Simulation summary

At the r2SCAN level, BaMg₂Pd (Cmcm, no. 63) shows an E_form of -0.43 eV/atom.
At the PBEsol level, ScAl (Pm-3m) shows an E_form of -0.43 eV/atom.
At the r2SCAN+rVV10 level, pyrite-type PtBi₂ (Pa3̄, no. 205) shows an E_form of -0.27 eV/atom.
According to PBEsol, HfZrPd (P4/nmm, no. 129) has an E_form of -0.45 eV/atom.
At the r2SCAN+rVV10 level, ZnAlSbTe (R3m, no. 160) shows an E_form of -0.38 eV/atom.
At the r2SCAN level, Zn3MoN4 (Pmn21) shows an E_form of -0.36 eV/atom.
According to r2SCANh, Li₁₈Hf₈TiN₁₈ (P3̄m1, no. 164) has an E_form of -1.35 eV/atom.
At the r2SCAN level, HoSc₃Se (Pbcm, no. 57) shows an E_form of -0.77 eV/atom.
According to r2SCAN, LiNi2Ga3 (P4/mmm) has an E_form of -0.34 eV/atom.
According to r2SCAN, CaO₂ (Immm, no. 71) (spin polarization neglected) has an E_form of -2.14 eV/atom. Experimentally, CaO2 (C11, I4/mmm) has a formation enthalpy of -652.7 kJ/mol (298.15 K).
At the LDA level, ScAu2Al (Fm-3m) shows an E_form of -0.77 eV/atom.
At the r2SCAN0 level, Sr₈Ca₇CuO₁₆ (Fmmm, no. 69) shows an E_form of -2.85 eV/atom.